Simulation summary

PdPtFeTe6 (P312) by BLYP => density of states N(E) averaged over approximately EF ± 0.2 eV 0.618 states/eV per atom, electron spin polarization in an energy window around EF -34.30 %, maximum site-projected spin moment 0.689 μB
Mo3Nb2Ta (P2/m), -1.5% biaxial strain in the (001) plane by rMS-RPBEl => density of states N(E) averaged over approximately EF ± 0.2 eV 0.635 states/eV per atom
FeSiAl (I4mm) by WC => density of states N(E) averaged over approximately EF ± 0.2 eV 0.366 states/eV per atom, mean Fermi speed 3.217 10⁵ m/s, electron spin polarization in an energy window around EF 2.32 %, maximum site-projected spin moment 1.006 μB
Pt3OsY2Si4 (P-4m2) by HSE06 hybrid DFT => density of states N(E) averaged over approximately EF ± 0.2 eV 0.241 states/eV per atom